Compound  System  Theory  Remark  Result
the reaction CH3NH2* → CH2NH2* + H* on N-terminated ε-TaN(10-11)  -  rev-vdW-DF2  this method missed its lab check  E_TS − E_IS, with the adsorbed reactant as initial state 0.93 eV; transition-state energy relative to the gas-phase reactant -0.95 eV
a-InGaZnO (In:Ga:Zn = 1:3:6)  O atom (bonded to 1 In and 2 Zn; 3.23 Å from the defect) at an O vacancy (charge 0; the missing O was bonded to 2 Ga and 1 Zn; nearest metals Ga at 1.3 Å, Ga at 1.3 Å, Zn at 3.0 Å, Zn at 3.0 Å and Zn at 3.5 Å)  HSE06 on r2SCAN geometries  such values missed their lab check; a learned potential made the glass; includes a lasting rearrangement of the glass  C_Q (e²qQ/h) of ¹⁷O 5.08 MHz